Relaxed structures from a DFT study of these cases:
- H2 adsorbed on AlN(0001), with NH2 on three in four of the top Al atoms and NH3 on the rest, carrying the product of Mo(cht)(CO)3 → Mo(cht)(CO)2* + CO
- the reaction Mo(cht)(CO)2* + H2 → Mo(cht)(CO)2(H2) (which leaves the surface) on AlN(0001), with NH2 on three in four of the top Al atoms and NH3 on the rest, carrying the product of Mo(cht)(CO)3 → Mo(cht)(CO)2* + CO
- the reaction Mo(cht)(CO)2* + H2 → MoH(CO)2(cht·H)* (and then MoC9H10O2 leaves to the gas) on AlN(0001), with NH2 on three in four of the top Al atoms and NH3 on the rest, carrying the product of Mo(cht)(CO)3 → Mo(cht)(CO)2* + CO
- the reaction Mo(cht)(CO)2* + H2 → Mo(cht)(CO)(H2)* + CO on AlN(0001), with NH2 on three in four of the top Al atoms and NH3 on the rest, carrying the product of Mo(cht)(CO)3 → Mo(cht)(CO)2* + CO

They can include metastable forms and reference structures, such as a clean host or a free molecule. Learned potentials proposed many of the starting structures, and made any amorphous part.

A slab (Al48C9H46MoN60O2), relaxed in r2SCAN+rVV10 with the first 57 atoms held:
166
Lattice="10.7517 0 0 -5.3759 9.3113 0 0 0 32.5" pbc="T T F"
H 1.787 0.009 6
H -0.886 1.552 6
H 1.786 3.095 6
H 7.163 3.113 6
H 4.49 4.656 6
H 1.787 6.216 6
H 7.163 6.199 6
H -0.885 7.759 6
H 1.787 9.303 6
N 7.169 0.002 7.022
N 4.48 1.552 7.023
N 9.854 1.552 7.022
N 1.793 3.106 7.022
N 7.169 3.103 7.022
N -0.896 4.656 7.023
N 4.478 4.656 7.022
N -3.583 6.209 7.023
N 1.793 6.206 7.022
N -0.897 7.76 7.023
N 4.48 7.759 7.023
N -3.583 9.31 7.023
Al 3.621 0.063 7.587
Al 0.896 1.552 7.617
Al 6.199 1.552 7.587
Al 3.62 3.04 7.587
Al -1.755 3.167 7.587
Al 0.823 4.656 7.587
Al 6.272 4.656 7.617
Al -1.755 6.144 7.587
Al 3.62 6.271 7.587
Al 0.896 7.76 7.617
Al 6.199 7.759 7.587
Al 3.621 9.248 7.587
N 3.584 0 9.482
N 8.96 0 9.482
N 0.896 1.552 9.482
N 6.272 1.552 9.482
N -1.792 3.104 9.482
N 3.584 3.104 9.482
N 0.896 4.656 9.482
N 6.272 4.656 9.482
N -1.792 6.208 9.482
N 3.584 6.208 9.482
N -4.48 7.759 9.482
N 0.896 7.759 9.482
Al 1.792 0 10.07
Al 7.168 0 10.07
Al -0.896 1.552 10.07
Al 4.48 1.552 10.07
Al 1.792 3.104 10.07
Al 7.168 3.104 10.07
Al -0.896 4.656 10.07
Al 4.48 4.656 10.07
Al -3.584 6.208 10.07
Al 1.792 6.208 10.07
Al -0.896 7.759 10.07
Al 4.48 7.759 10.07
N 1.79 0.004 11.949
N 1.786 3.097 11.948
N 4.486 4.653 11.944
N 1.789 6.214 11.944
N 1.79 9.31 11.95
N 4.481 1.55 11.96
N -0.89 1.551 11.954
N 7.168 3.107 11.952
N -0.898 4.655 11.953
N 7.162 6.207 11.952
N -0.891 7.763 11.951
N 4.483 7.76 11.961
Al 8.954 0.004 12.565
Al 0.898 1.546 12.587
Al 6.279 1.553 12.57
Al 3.579 3.108 12.554
Al 8.96 3.099 12.568
Al 0.9 4.658 12.552
Al 6.273 4.654 12.582
Al -1.795 6.212 12.554
Al 3.581 6.198 12.551
Al -4.47 7.765 12.572
Al 0.898 7.762 12.582
Al -1.8 9.307 12.568
N 3.572 3.109 14.428
N 0.901 4.661 14.424
N -1.794 6.213 14.426
N 3.581 6.191 14.423
N 3.576 9.308 14.447
N 0.9 1.539 14.473
N 6.275 1.559 14.456
N -1.783 3.099 14.454
N 6.273 4.653 14.461
N -4.468 7.773 14.464
N 0.901 7.763 14.461
N -1.806 9.31 14.456
Al 4.471 1.557 14.971
Al -0.891 4.666 14.974
Al 4.473 7.747 14.957
Al 1.803 0.008 15.129
Al 7.16 0.004 15.098
Al 9.859 1.54 15.078
Al 1.781 3.106 15.056
Al 7.177 3.111 15.092
Al 4.48 4.646 15.065
Al -3.578 6.205 15.069
Al 1.794 6.208 15.064
Al -0.894 7.755 15.069
N 7.092 0.026 16.935
N 9.877 1.36 16.919
N 4.436 1.614 16.892
N 1.638 3.104 16.893
N 7.302 3.192 16.937
N 4.549 4.511 16.912
N -0.843 4.728 16.905
N 7.11 6.19 16.928
N 1.868 6.28 16.922
N 4.429 7.605 16.879
N -0.87 7.676 16.912
H 3.537 7.123 17.14
N -3.686 9.238 17.08
H 0.748 0.348 17.175
H 4.498 2.619 17.167
H 0.001 4.214 17.214
H 7.187 5.213 17.217
H -0.801 5.726 17.189
H 5.248 7.053 17.175
H -3.861 8.241 17.224
H 9.019 0.981 17.305
H 5.226 1.091 17.273
H 3.593 1.213 17.313
H 1.514 2.196 17.323
H -1.692 4.301 17.284
H 5.348 4.983 17.32
H 1.046 6.725 17.32
H -0.098 8.24 17.263
H 4.471 8.529 17.304
H 7.989 2.591 17.37
H 2.379 3.515 17.443
H 1.904 5.385 17.395
H -2.868 6.635 17.41
H -1.67 8.054 17.407
H 7.087 0.862 17.497
H -0.5 2.059 17.546
H 6.482 3.231 17.527
H 3.768 4.817 17.476
H 1.894 8.541 17.53
H 5.602 6.865 19.233
H 4.294 8.826 19.314
C 4.046 0.014 19.472
Mo 2.126 0.195 19.491
C 2.713 2.029 19.51
O 3.097 3.129 19.634
O -0.167 9.257 19.57
H 0.605 4.119 19.793
C 5.967 7.636 19.901
C 5.18 8.836 19.939
H -0.018 4.475 19.991
H -3.071 6.451 20.213
H -0.587 1.557 20.348
C -3.573 7.36 20.535
C 0.053 0.721 20.616
C 1.171 0.964 21.442
C -2.88 8.256 21.38
H -1.875 7.963 21.66
H 1.315 1.991 21.757
C -3.6 9.201 22.312
H -4.343 8.695 22.942
H 2.51 0.351 22.972

A slab (Al48C9H46MoN60O2), relaxed in r2SCAN+rVV10 with the first 57 atoms held:
166
Lattice="10.7517 0 0 -5.3759 9.3113 0 0 0 32.5" pbc="T T F"
H 1.787 0.009 6
H -0.886 1.552 6
H 1.786 3.095 6
H 7.163 3.113 6
H 4.49 4.656 6
H 1.787 6.216 6
H 7.163 6.199 6
H -0.885 7.759 6
H 1.787 9.303 6
N 7.169 0.002 7.022
N 4.48 1.552 7.023
N 9.854 1.552 7.022
N 1.793 3.106 7.022
N 7.169 3.103 7.022
N -0.896 4.656 7.023
N 4.478 4.656 7.022
N -3.583 6.209 7.023
N 1.793 6.206 7.022
N -0.897 7.76 7.023
N 4.48 7.759 7.023
N -3.583 9.31 7.023
Al 3.621 0.063 7.587
Al 0.896 1.552 7.617
Al 6.199 1.552 7.587
Al 3.62 3.04 7.587
Al -1.755 3.167 7.587
Al 0.823 4.656 7.587
Al 6.272 4.656 7.617
Al -1.755 6.144 7.587
Al 3.62 6.271 7.587
Al 0.896 7.76 7.617
Al 6.199 7.759 7.587
Al 3.621 9.248 7.587
N 3.584 0 9.482
N 8.96 0 9.482
N 0.896 1.552 9.482
N 6.272 1.552 9.482
N -1.792 3.104 9.482
N 3.584 3.104 9.482
N 0.896 4.656 9.482
N 6.272 4.656 9.482
N -1.792 6.208 9.482
N 3.584 6.208 9.482
N -4.48 7.759 9.482
N 0.896 7.759 9.482
Al 1.792 0 10.07
Al 7.168 0 10.07
Al -0.896 1.552 10.07
Al 4.48 1.552 10.07
Al 1.792 3.104 10.07
Al 7.168 3.104 10.07
Al -0.896 4.656 10.07
Al 4.48 4.656 10.07
Al -3.584 6.208 10.07
Al 1.792 6.208 10.07
Al -0.896 7.759 10.07
Al 4.48 7.759 10.07
N 1.792 0.006 11.947
N 7.169 3.11 11.95
N 4.485 4.65 11.946
N 1.791 6.213 11.946
N 7.161 6.207 11.949
N 1.788 9.309 11.947
N -0.888 1.55 11.952
N 4.479 1.55 11.962
N 1.785 3.1 11.951
N -0.897 4.656 11.954
N -0.892 7.761 11.951
N 4.484 7.758 11.962
Al 8.953 0.004 12.557
Al 0.9 1.548 12.589
Al 6.28 1.556 12.564
Al 3.575 3.108 12.562
Al 8.96 3.098 12.564
Al 0.9 4.661 12.56
Al 6.271 4.656 12.583
Al -1.798 6.211 12.554
Al 3.582 6.194 12.555
Al -4.467 7.768 12.568
Al 0.898 7.76 12.582
Al -1.799 9.304 12.566
N 6.278 1.564 14.445
N -1.783 3.095 14.447
N 3.563 3.102 14.443
N 0.897 4.673 14.438
N -1.805 6.211 14.427
N 3.59 6.184 14.432
N 3.573 9.308 14.433
N 0.905 1.541 14.475
N 6.27 4.658 14.461
N -4.461 7.782 14.457
N 0.899 7.76 14.46
N -1.801 9.302 14.453
Al 4.478 7.749 14.933
Al 4.476 1.551 14.956
Al -0.899 4.663 14.972
Al 1.809 0.015 15.129
Al 7.16 0.006 15.088
Al 9.857 1.536 15.072
Al 1.767 3.116 15.075
Al 7.178 3.114 15.089
Al 4.481 4.633 15.081
Al 1.804 6.217 15.078
Al 7.164 6.21 15.072
Al -0.894 7.746 15.066
N 7.065 0.035 16.923
N 9.872 1.341 16.91
N 4.498 1.504 16.872
N 1.552 3.12 16.902
N 7.307 3.208 16.932
N 4.535 4.454 16.915
N -0.931 4.732 16.898
N 7.047 6.231 16.935
N 1.938 6.324 16.921
N -0.867 7.619 16.911
N 4.484 7.695 16.852
N 1.746 0.004 17.091
H 0.808 0.422 17.199
H 5.289 0.911 17.158
H 4.64 2.46 17.217
H -1.823 4.332 17.217
H 7.045 5.259 17.245
H -0.867 5.734 17.178
H 5.301 7.145 17.172
H 3.587 7.29 17.164
H 4.559 8.668 17.16
H 9.008 1.038 17.34
H 3.655 1.116 17.307
H -0.143 4.179 17.252
H -0.057 8.11 17.279
H -3.791 8.325 17.286
H 1.762 2.29 17.442
H 7.953 2.597 17.409
H 2.549 5.667 17.388
H -2.905 6.626 17.418
H -1.641 8.037 17.418
H 7.121 0.852 17.509
H -0.418 2.039 17.479
H 6.464 3.311 17.481
H 1.841 3.912 17.456
H 3.737 4.147 17.45
H 5.081 5.072 17.498
H 1.113 6.451 17.492
H 1.87 8.518 17.472
H 4.627 8.703 19.028
C 2.903 2.148 19.529
C -1.243 9.271 19.489
Mo 2.257 0.317 19.556
O -0.085 9.105 19.55
O 3.317 3.232 19.657
H -0.201 6.334 19.694
H 6.004 6.908 19.666
H -0.863 1.55 19.853
H -0.053 5.646 19.938
C 5.286 8.919 19.857
C 6.173 7.842 20.19
C -0.168 0.882 20.352
H -2.896 6.967 21.124
C -3.478 7.88 21.06
C 0.443 1.35 21.64
C 1.915 1.007 21.679
H 0.34 2.434 21.706
C -2.938 9.012 21.729
H 2.553 1.763 22.126
H -1.963 8.865 22.182
H -0.094 0.928 22.5

A slab (Al48C9H44MoN60O2), relaxed in r2SCAN+rVV10 with the first 57 atoms held:
164
Lattice="10.7517 0 0 -5.3759 9.3113 0 0 0 32.5" pbc="T T F"
H 1.787 0.009 6
H -0.886 1.552 6
H 1.786 3.095 6
H 7.163 3.113 6
H 4.49 4.656 6
H 1.787 6.216 6
H 7.163 6.199 6
H -0.885 7.759 6
H 1.787 9.303 6
N 7.169 0.002 7.022
N 4.48 1.552 7.023
N 9.854 1.552 7.022
N 1.793 3.106 7.022
N 7.169 3.103 7.022
N -0.896 4.656 7.023
N 4.478 4.656 7.022
N -3.583 6.209 7.023
N 1.793 6.206 7.022
N -0.897 7.76 7.023
N 4.48 7.759 7.023
N -3.583 9.31 7.023
Al 3.621 0.063 7.587
Al 0.896 1.552 7.617
Al 6.199 1.552 7.587
Al 3.62 3.04 7.587
Al -1.755 3.167 7.587
Al 0.823 4.656 7.587
Al 6.272 4.656 7.617
Al -1.755 6.144 7.587
Al 3.62 6.271 7.587
Al 0.896 7.76 7.617
Al 6.199 7.759 7.587
Al 3.621 9.248 7.587
N 3.584 0 9.482
N 8.96 0 9.482
N 0.896 1.552 9.482
N 6.272 1.552 9.482
N -1.792 3.104 9.482
N 3.584 3.104 9.482
N 0.896 4.656 9.482
N 6.272 4.656 9.482
N -1.792 6.208 9.482
N 3.584 6.208 9.482
N -4.48 7.759 9.482
N 0.896 7.759 9.482
Al 1.792 0 10.07
Al 7.168 0 10.07
Al -0.896 1.552 10.07
Al 4.48 1.552 10.07
Al 1.792 3.104 10.07
Al 7.168 3.104 10.07
Al -0.896 4.656 10.07
Al 4.48 4.656 10.07
Al -3.584 6.208 10.07
Al 1.792 6.208 10.07
Al -0.896 7.759 10.07
Al 4.48 7.759 10.07
N 1.792 0.006 11.947
N 7.169 3.11 11.95
N 4.485 4.65 11.946
N 1.791 6.213 11.946
N 7.161 6.207 11.949
N 1.788 9.31 11.947
N -0.888 1.55 11.952
N 4.479 1.55 11.962
N 1.785 3.1 11.951
N -0.897 4.656 11.954
N -0.892 7.76 11.951
N 4.484 7.758 11.961
Al 8.953 0.004 12.557
Al 0.9 1.548 12.589
Al 6.28 1.556 12.564
Al 3.575 3.108 12.562
Al 8.96 3.098 12.565
Al 0.9 4.661 12.56
Al 6.271 4.656 12.582
Al -1.798 6.211 12.555
Al 3.582 6.194 12.555
Al -4.467 7.768 12.567
Al 0.898 7.76 12.582
Al -1.799 9.304 12.566
N 6.278 1.564 14.445
N -1.783 3.095 14.448
N 3.563 3.102 14.443
N 0.897 4.673 14.439
N -1.805 6.21 14.427
N 3.59 6.184 14.431
N 3.573 9.308 14.433
N 0.905 1.541 14.475
N 6.27 4.658 14.461
N -4.461 7.782 14.457
N 0.9 7.76 14.46
N -1.801 9.302 14.453
Al 4.478 7.749 14.932
Al 4.476 1.551 14.956
Al -0.899 4.663 14.973
Al 1.81 0.014 15.129
Al 7.16 0.007 15.088
Al 9.857 1.536 15.072
Al 1.767 3.116 15.075
Al 7.178 3.114 15.09
Al 4.481 4.633 15.081
Al 1.804 6.217 15.078
Al 7.164 6.21 15.071
Al -0.893 7.746 15.067
N 7.065 0.037 16.922
N 9.872 1.341 16.91
N 4.498 1.503 16.872
N 1.552 3.119 16.901
N 7.309 3.209 16.932
N 4.536 4.454 16.914
N -0.929 4.734 16.901
N 7.046 6.23 16.934
N 1.939 6.324 16.922
N -0.867 7.617 16.91
N 4.483 7.695 16.851
N 1.747 0.003 17.091
H 0.81 0.421 17.201
H 5.289 0.909 17.158
H 4.641 2.459 17.218
H -1.821 4.332 17.219
H 7.046 5.258 17.244
H -0.865 5.738 17.177
H 5.3 7.146 17.171
H 3.586 7.29 17.162
H 4.558 8.669 17.16
H 9.009 1.037 17.341
H 3.656 1.115 17.307
H -0.139 4.18 17.251
H -0.058 8.106 17.283
H -3.79 8.324 17.287
H 1.759 2.288 17.439
H 7.956 2.597 17.407
H 2.549 5.666 17.388
H -2.906 6.626 17.417
H -1.641 8.032 17.419
H 7.121 0.855 17.508
H -0.417 2.038 17.48
H 6.466 3.31 17.482
H 1.847 3.908 17.456
H 3.74 4.146 17.452
H 5.083 5.072 17.497
H 1.114 6.458 17.492
H 1.87 8.52 17.473
H 4.642 8.674 19.03
C 2.909 2.149 19.522
C -1.238 9.268 19.491
Mo 2.262 0.318 19.557
O -0.081 9.098 19.551
O 3.327 3.232 19.65
H 6.032 6.895 19.679
H -0.866 1.526 19.842
C 5.298 8.901 19.858
C 6.193 7.833 20.198
C -0.166 0.867 20.344
H -2.867 6.979 21.136
C -3.458 7.886 21.067
C 0.439 1.348 21.631
C 1.914 1.016 21.676
H 0.328 2.431 21.69
C -2.929 9.025 21.733
H 2.545 1.779 22.12
H -1.954 8.889 22.188
H -0.097 0.927 22.493

A slab (Al48C8H46MoN60O), relaxed in r2SCAN+rVV10 with the first 57 atoms held:
164
Lattice="10.7517 0 0 -5.3759 9.3113 0 0 0 32.5" pbc="T T F"
H 1.787 0.009 6
H -0.886 1.552 6
H 1.786 3.095 6
H 7.163 3.113 6
H 4.49 4.656 6
H 1.787 6.216 6
H 7.163 6.199 6
H -0.885 7.759 6
H 1.787 9.303 6
N 7.169 0.002 7.022
N 4.48 1.552 7.023
N 9.854 1.552 7.022
N 1.793 3.106 7.022
N 7.169 3.103 7.022
N -0.896 4.656 7.023
N 4.478 4.656 7.022
N -3.583 6.209 7.023
N 1.793 6.206 7.022
N -0.897 7.76 7.023
N 4.48 7.759 7.023
N -3.583 9.31 7.023
Al 3.621 0.063 7.587
Al 0.896 1.552 7.617
Al 6.199 1.552 7.587
Al 3.62 3.04 7.587
Al -1.755 3.167 7.587
Al 0.823 4.656 7.587
Al 6.272 4.656 7.617
Al -1.755 6.144 7.587
Al 3.62 6.271 7.587
Al 0.896 7.76 7.617
Al 6.199 7.759 7.587
Al 3.621 9.248 7.587
N 3.584 0 9.482
N 8.96 0 9.482
N 0.896 1.552 9.482
N 6.272 1.552 9.482
N -1.792 3.104 9.482
N 3.584 3.104 9.482
N 0.896 4.656 9.482
N 6.272 4.656 9.482
N -1.792 6.208 9.482
N 3.584 6.208 9.482
N -4.48 7.759 9.482
N 0.896 7.759 9.482
Al 1.792 0 10.07
Al 7.168 0 10.07
Al -0.896 1.552 10.07
Al 4.48 1.552 10.07
Al 1.792 3.104 10.07
Al 7.168 3.104 10.07
Al -0.896 4.656 10.07
Al 4.48 4.656 10.07
Al -3.584 6.208 10.07
Al 1.792 6.208 10.07
Al -0.896 7.759 10.07
Al 4.48 7.759 10.07
N 1.791 0.005 11.946
N 7.168 3.108 11.949
N 4.483 4.652 11.948
N 1.793 6.213 11.949
N -0.89 7.76 11.95
N 1.788 9.309 11.948
N -0.89 1.549 11.952
N 4.479 1.551 11.961
N 1.786 3.101 11.95
N -0.896 4.656 11.954
N 7.161 6.207 11.95
N 4.482 7.758 11.96
Al 8.953 0.002 12.562
Al 0.9 1.549 12.583
Al 6.279 1.554 12.566
Al 3.577 3.108 12.561
Al 8.96 3.099 12.561
Al 0.901 4.661 12.561
Al 6.27 4.654 12.579
Al -1.797 6.212 12.552
Al 3.584 6.198 12.564
Al -4.472 7.768 12.567
Al 0.899 7.761 12.584
Al -1.798 9.304 12.563
N 6.276 1.561 14.449
N -1.785 3.098 14.442
N 3.567 3.102 14.441
N 0.899 4.672 14.443
N -1.803 6.212 14.425
N 3.594 6.191 14.448
N -1.801 9.301 14.449
N 3.571 9.306 14.44
N 0.906 1.544 14.465
N 6.268 4.653 14.455
N -4.468 7.781 14.454
N 0.901 7.76 14.462
Al 4.474 1.549 14.961
Al -0.9 4.663 14.97
Al 4.48 7.758 14.969
Al 1.806 0.014 15.112
Al 7.159 0.007 15.098
Al 9.857 1.538 15.062
Al 1.771 3.111 15.072
Al 7.178 3.112 15.087
Al 4.485 4.632 15.081
Al 1.804 6.218 15.081
Al 7.16 6.207 15.055
Al -0.892 7.748 15.065
N 7.061 0.034 16.933
N 9.885 1.361 16.891
N 4.455 1.501 16.881
N 1.591 3.129 16.899
N 7.307 3.205 16.93
N 4.524 4.437 16.921
N -0.945 4.733 16.901
N 7.045 6.221 16.912
N 1.921 6.326 16.927
N -0.872 7.639 16.915
N 4.491 7.693 16.903
N -3.649 9.301 17.059
H 0.798 0.43 17.159
H 5.236 0.917 17.205
H 4.584 2.458 17.23
H -1.841 4.327 17.208
H 7.036 5.254 17.232
H -0.884 5.733 17.184
H 5.3 7.125 17.209
H 3.595 7.283 17.205
H -3.835 8.307 17.209
H 3.6 1.107 17.284
H -0.163 4.18 17.261
H -0.056 8.13 17.272
H 4.575 8.641 17.276
H 9.044 1.041 17.351
H 7.948 2.579 17.395
H 1.783 3.972 17.418
H 3.676 4.148 17.387
H 2.532 5.681 17.408
H -2.888 6.611 17.364
H -1.642 8.108 17.383
H 7.103 0.848 17.524
H -0.383 2.045 17.455
H 1.764 2.338 17.508
H 6.461 3.294 17.476
H 5.035 5.066 17.524
H 1.093 6.471 17.491
H 1.884 8.516 17.476
H -2.469 7.821 19.107
H -3.258 7.56 19.336
H -1.036 2.093 19.427
Mo 2.09 0.081 19.531
H 1.158 3.057 19.469
H 4.064 9.054 19.452
C 3.984 0.28 19.559
O 5.154 0.355 19.661
C 1.037 2.107 19.978
C 10.251 0.136 20.056
C -0.39 1.634 20.176
H 5.286 7.498 20.707
C 5.582 8.54 20.796
C 2.007 1.838 20.965
H 2.855 2.514 21.035
H -0.777 1.965 21.151
C -3.97 8.752 21.559
C 2.134 0.651 21.72
H -3.598 7.901 22.116
H 3.016 0.576 22.347

A slab (Al48C9H46MoN60O2), relaxed in r2SCAN+rVV10 with the first 57 atoms held:
166
Lattice="10.7517 0 0 -5.3759 9.3113 0 0 0 32.5" pbc="T T F"
H 1.787 0.009 6
H -0.886 1.552 6
H 1.786 3.095 6
H 7.163 3.113 6
H 4.49 4.656 6
H 1.787 6.216 6
H 7.163 6.199 6
H -0.885 7.759 6
H 1.787 9.303 6
N 7.169 0.002 7.022
N 4.48 1.552 7.023
N 9.854 1.552 7.022
N 1.793 3.106 7.022
N 7.169 3.103 7.022
N -0.896 4.656 7.023
N 4.478 4.656 7.022
N -3.583 6.209 7.023
N 1.793 6.206 7.022
N -0.897 7.76 7.023
N 4.48 7.759 7.023
N -3.583 9.31 7.023
Al 3.621 0.063 7.587
Al 0.896 1.552 7.617
Al 6.199 1.552 7.587
Al 3.62 3.04 7.587
Al -1.755 3.167 7.587
Al 0.823 4.656 7.587
Al 6.272 4.656 7.617
Al -1.755 6.144 7.587
Al 3.62 6.271 7.587
Al 0.896 7.76 7.617
Al 6.199 7.759 7.587
Al 3.621 9.248 7.587
N 3.584 0 9.482
N 8.96 0 9.482
N 0.896 1.552 9.482
N 6.272 1.552 9.482
N -1.792 3.104 9.482
N 3.584 3.104 9.482
N 0.896 4.656 9.482
N 6.272 4.656 9.482
N -1.792 6.208 9.482
N 3.584 6.208 9.482
N -4.48 7.759 9.482
N 0.896 7.759 9.482
Al 1.792 0 10.07
Al 7.168 0 10.07
Al -0.896 1.552 10.07
Al 4.48 1.552 10.07
Al 1.792 3.104 10.07
Al 7.168 3.104 10.07
Al -0.896 4.656 10.07
Al 4.48 4.656 10.07
Al -3.584 6.208 10.07
Al 1.792 6.208 10.07
Al -0.896 7.759 10.07
Al 4.48 7.759 10.07
N 1.792 0.006 11.947
N 7.169 3.11 11.95
N 4.485 4.65 11.946
N 1.791 6.213 11.946
N 7.161 6.207 11.95
N 1.787 9.309 11.947
N -0.888 1.55 11.952
N 4.479 1.55 11.962
N 1.785 3.1 11.951
N -0.897 4.656 11.954
N -0.892 7.761 11.951
N 4.484 7.758 11.962
Al 8.953 0.004 12.557
Al 0.9 1.547 12.589
Al 6.28 1.556 12.564
Al 3.575 3.108 12.562
Al 8.96 3.098 12.564
Al 0.9 4.661 12.559
Al 6.271 4.656 12.583
Al -1.798 6.212 12.555
Al 3.582 6.194 12.555
Al -4.467 7.768 12.568
Al 0.898 7.76 12.582
Al -1.799 9.304 12.566
N 6.278 1.564 14.445
N -1.783 3.095 14.447
N 3.563 3.102 14.443
N 0.897 4.673 14.438
N -1.805 6.211 14.427
N 3.589 6.184 14.432
N 3.572 9.308 14.433
N 0.904 1.541 14.475
N 6.27 4.658 14.461
N -4.461 7.782 14.457
N 0.899 7.76 14.46
N -1.802 9.302 14.454
Al 4.478 7.749 14.933
Al 4.476 1.551 14.956
Al -0.899 4.663 14.972
Al 1.809 0.014 15.129
Al 7.16 0.007 15.088
Al 9.857 1.537 15.072
Al 1.766 3.116 15.074
Al 7.178 3.114 15.089
Al 4.481 4.633 15.081
Al 1.803 6.217 15.078
Al 7.164 6.21 15.072
Al -0.894 7.746 15.068
N 7.065 0.036 16.922
N 9.871 1.34 16.911
N 4.497 1.507 16.871
N 1.551 3.12 16.899
N 7.307 3.208 16.932
N 4.535 4.454 16.915
N -0.932 4.732 16.898
N 7.047 6.231 16.935
N 1.936 6.324 16.921
N -0.868 7.621 16.913
N 4.482 7.695 16.851
N 1.745 0.003 17.092
H 0.807 0.421 17.2
H 5.287 0.914 17.16
H 4.64 2.465 17.214
H -1.824 4.331 17.216
H 7.047 5.259 17.245
H -0.867 5.733 17.178
H 5.298 7.146 17.172
H 3.584 7.29 17.162
H 4.556 8.669 17.16
H 9.007 1.037 17.339
H 3.654 1.121 17.307
H -0.143 4.179 17.251
H -0.057 8.112 17.28
H -3.793 8.324 17.286
H 1.759 2.289 17.439
H 7.953 2.597 17.409
H 2.545 5.667 17.39
H -2.904 6.626 17.417
H -1.641 8.042 17.418
H 7.118 0.854 17.508
H -0.42 2.038 17.481
H 6.464 3.313 17.48
H 1.84 3.911 17.455
H 3.736 4.151 17.452
H 5.082 5.073 17.496
H 1.111 6.455 17.491
H 1.87 8.52 17.473
H 4.638 8.658 19.037
C 2.884 2.158 19.526
C -1.239 9.292 19.493
Mo 2.258 0.319 19.556
O -0.079 9.132 19.554
O 3.285 3.247 19.658
H -0.221 6.287 19.652
H 6.048 6.888 19.671
H 9.865 1.503 19.859
H -0.006 5.634 19.938
C 5.296 8.887 19.863
C 6.202 7.825 20.194
C -0.177 0.85 20.355
H -2.852 6.979 21.129
C -3.449 7.882 21.063
C 0.432 1.334 21.638
C 1.908 1.01 21.678
H 0.315 2.417 21.697
C -2.928 9.022 21.732
H 2.535 1.776 22.123
H -1.952 8.891 22.188
H -0.098 0.911 22.503
